Computed values

formula	symmetry	functional	ε_elec from r2SCAN	experimental value
SrLaGaO4	P212121	r2SCAN meta-GGA	3.83	SrLaGaO4 (tetragonal, I4/mmm): electronic permittivity = 4.54 (along a, infrared reflectance)
orthorhombic K4SnSe4	Pnma	r2SCAN meta-GGA	3.79	-
monoclinic LaCuTeSe	P2_1/c	r2SCAN meta-GGA	11.17	-
monoclinic K2Ge2O5	C2/c	r2SCAN meta-GGA	2.54	-
orthorhombic K2CuNbSe4	Fddd	r2SCAN meta-GGA	5.06	-
orthorhombic BaLu2Se4	Pnma	r2SCAN meta-GGA	6.31	-
orthorhombic AgMg2InS4	Pmn2_1	r2SCAN meta-GGA	4.75	-
tetragonal BaGaAlSe4	P4/nbm	r2SCAN meta-GGA	5.14	-
trigonal Sc4In2O9	P-3c1	r2SCAN meta-GGA	4.33	-
chalcopyrite ZnSiSb2	-	r2SCAN meta-GGA	14.38	-
orthorhombic V2MoO8	Cmm2	r2SCAN meta-GGA	5.85	-
tetragonal HoAgTe2	P-42_1m	r2SCAN meta-GGA	9.72	-
BaSi4O9	P-6c2	r2SCAN meta-GGA	2.75	-
orthorhombic Sr2Sn	Pnma	r2SCAN meta-GGA	13.40	-
chalcopyrite CuAlSe2	I-42d	r2SCAN meta-GGA	6.96	electronic permittivity = 6.3 (298 K, from refractive index squared)
hexagonal SrPb3O4	P-62c	r2SCAN meta-GGA	5.48	-
La4Ga2O9 cuspidine	-	r2SCAN meta-GGA	3.73	-
monoclinic K7NaPb4Cl16	Cm	r2SCAN meta-GGA	2.92	-
ThNiSn	F-43m	r2SCAN meta-GGA	25.58	-
triclinic Ag7CuGe4Se4S8	P1	r2SCAN meta-GGA	8.17	-
cubic Cd3BeTe4	P-43m	r2SCAN meta-GGA	7.43	-
monoclinic GeSi2S6	C2/c	r2SCAN meta-GGA	5.18	-
CaAs2O6	P-31m	r2SCAN meta-GGA	3.36	-
tetragonal Ag2BeGeSe4	I-4	r2SCAN meta-GGA	8.03	-
orthorhombic MgSnAsP	I2_12_12_1	r2SCAN meta-GGA	8.70	-
rhombohedral ZnInSbTe	R3m	r2SCAN meta-GGA	10.78	-
chalcopyrite MgGeAs2	-	r2SCAN meta-GGA	10.03	-
Tl3AsSe3	R3m	r2SCAN meta-GGA	10.55	-
tetragonal AgGa2AsSe2	I-4m2	r2SCAN meta-GGA	9.51	-
AgI	F-43m	r2SCAN meta-GGA	4.69	electronic permittivity = 4.72 (zinc blende)
orthorhombic Sr2SnO4	Cmce	r2SCAN meta-GGA	3.64	-
trigonal SrCu2GeS4	P3_221	r2SCAN meta-GGA	6.95	-